HSE predicts that In8Ga7Al16IrO48 (space group P1) has a calculated E_gap with SO coupling of 2.01 eV, a ρ_calc of 5.06 g/cm3 and a decomposition energy ΔE_d (compound minus competing phases) of 111 meV atom⁻¹.

r²SCAN gives tetragonal Be23Zn8PbTe32 (space group P-42m) a calculated E_gap with SO coupling of 1.42 eV.

HSE gives monoclinic Ti8LaCa6LiO24 (space group Pm) a calculated E_gap with SO coupling of 3.96 eV.

When LiBiO3 (Pccn) is measured, the optical gap is 1.8 eV (diffuse reflectance). HSE gives monoclinic lithium bismuthate (space group C2/m) a calculated E_gap with SO coupling of 2.78 eV and a decomposition energy ΔE_d (compound minus competing phases) of 35 meV atom⁻¹.

HSE predicts that Ba4MgZnTe2O12 (space group R-3m) has a calculated E_gap with SO coupling of 3.27 eV.

HSE predicts that monoclinic Sn15PdMg7PbO40 (space group Pm) has a calculated E_gap with SO coupling of 1.78 eV, a ρ_calc of 5.75 g/cm3 and a decomposition energy ΔE_d (compound minus competing phases) of 67 meV atom⁻¹.

r²SCANh predicts that Ag32Pt(SO4)8Te7 (space group R3) has a calculated E_gap with SO coupling of 1.71 eV, a ρ_calc of 6.64 g/cm3 and a decomposition energy ΔE_d (compound minus competing phases) of 36 meV atom⁻¹.

HSE predicts that triclinic MoMg6Te35O78 (space group P1) has a calculated E_gap with SO coupling of 2.37 eV.